Calculated properties

With DFT (PBEsol), we obtain for SrZnP in C2/m an enthalpy of formation of -0.77 eV per atom.
With MACE-MPA-0 (machine-learned potential), we obtain for SrZrO3 (strontium zirconate) in P21/m, no. 11 an enthalpy of formation of -3.32 eV per atom. When SrZrO3 (Pnma) is measured, the formation enthalpy is -1767.3 kJ/mol (298 K).
Calculations on AgInRuH6 in P312, no. 149 with DFT (LDA) yield an enthalpy of formation of -0.05 eV per atom.
Calculations on AgAl4Si in R-3m with DFT (PBEsol) yield an enthalpy of formation of 0.02 eV per atom.
Calculations on Ta4GeSn3 in P-43m, no. 215 with DFT (PBEsol) yield an enthalpy of formation of 1.50 eV per atom.
With DFT (r2SCAN), we obtain for BaPtPb3 in I4mm an enthalpy of formation of -0.59 eV per atom.
Calculations on Ba2SrPd6Sn3 in C2/m, no. 12 with PET-MAD-S 1.6 (machine-learned potential) yield an enthalpy of formation of -0.75 eV per atom.
Calculations on Cd8S6TeSe in Pm, no. 6 with DFT (r2SCAN) yield an enthalpy of formation of -0.78 eV per atom.
Calculations on NbV3Ni8 in Immm, no. 71 with PET-OMat-S (machine-learned potential) yield an enthalpy of formation of -0.20 eV per atom.
With vdW-DF3-opt1, we obtain for SrPdIn in P-6m2, no. 187 (remark: doubtful: it includes the strain energy of another functional's geometry) an enthalpy of formation of -0.59 eV per atom.
With hybrid DFT (HSE06), we obtain for BaAl2Te4 in P4/nbm, no. 125 an enthalpy of formation of -1.08 eV per atom.
Calculations on ScGa3O6 in P-6m2 with hybrid DFT (HSE06) yield an enthalpy of formation of -2.23 eV per atom.
With MS-B86bl, we obtain for antiperovskite Ti3InN an enthalpy of formation of -0.85 eV per atom.
With DFT (PBEsol), we obtain for LaPtIrGe2 in I-4m2, no. 119 an enthalpy of formation of -0.80 eV per atom.
With DFT (LDA), we obtain for In3GaAsSb3 in R3m, no. 160 an enthalpy of formation of -0.12 eV per atom.
Calculations on Hg2Mg2STe2Se in Amm2, no. 38 with DFT (PBEsol) yield an enthalpy of formation of -0.58 eV per atom.
Calculations on LaCN2Br in P21/m, no. 11 with DFT (PBEsol) yield an enthalpy of formation of -1.22 eV per atom.
Calculations on CdTlAsSe in R3m, no. 160 with DFT (PBEsol) yield an enthalpy of formation of -0.18 eV per atom.
Calculations on MgPt2Ga in I4/mmm, no. 139 with TPSS yield an enthalpy of formation of -0.75 eV per atom.
With PET-OMat-S (machine-learned potential), we obtain for Nb3Co2Mg3 in P-62m an enthalpy of formation of 0.08 eV per atom.
With PET-MAD-S 1.6 (machine-learned potential), we obtain for LaZn4Pd in F-43m, no. 216 an enthalpy of formation of -0.37 eV per atom.
With DFT (LDA), we obtain for HfSn2O6 in P-31m, no. 162 an enthalpy of formation of -2.63 eV per atom.
Calculations on Fe5Ga in Cmmm with MACE-MPA-0 (machine-learned potential) yield an enthalpy of formation of -0.06 eV per atom.
Calculations on Zr2GeS5Te in Cm with hybrid DFT (HSE06) (remark: doubtful: it includes the strain energy of another functional's geometry) yield an enthalpy of formation of -1.10 eV per atom.